When the NC4H8⁺ (rearranged structure) + HfCl3⁻ ion-pair channel of electron collisions with HfCl3(NC4H8) in the gas phase (ligand: pyrrolidino) is calculated with ωB97M-V//ωB97X-D3(BJ) (remark: not checked against measurements), the thermodynamic energy threshold E_thr at 0 K is 8.05 eV. When a substrate-free layer, 1.88 nm thick, parallel to the (110) plane of cobalt disilicide (No. 225) (10 atomic layers, 300 K, current along [1-10], by projection on atomic spheres) is calculated with DFT (r2SCAN), the proportion of the total ballistic conductance G_bal on the Co and Si atoms of plane 1 from the top is 13.0 %, the proportion of the total ballistic conductance G_bal on the Co and Si atoms of plane 2 from the top is 8.7 %, the proportion of the total ballistic conductance G_bal on the Co and Si atoms of plane 3 from the top is 8.9 %, the proportion of the total ballistic conductance G_bal on the Co and Si atoms of plane 4 from the top is 9.7 % and the proportion of the total ballistic conductance G_bal on the Co and Si atoms of plane 5 from the top is 9.7 %.